{"formula": "ordered PbBr0.5Cl1.5", "sg": "R3m", "case": "temperature: 300", "xc": "self-consistent phonons (a learned potential corrected by PBEsol, on DFT's structure as the potential relaxed it when warm)", "lowest static frequency in the superlattice at 300 K by SCPH in a potential corrected to PBEsol [cm⁻¹]": 14, "static frequency of the softest mode that doubles the cell at 300 K by SCPH in a potential corrected to PBEsol [cm⁻¹]": 14, "static frequency of the lowest optical mode at Γ at 300 K by SCPH in a potential corrected to PBEsol [cm⁻¹]": 29, "static frequency of the lowest optical mode at Γ, if it's polar, at 300 K by SCPH in a potential corrected to PBEsol [cm⁻¹]": 29, "anharmonicity σ at 300 K by SCPH in a potential corrected to PBEsol": 0.47, "volume at 300 K by SCPH in a potential corrected to PBEsol [Å³ per atom]": 29.66}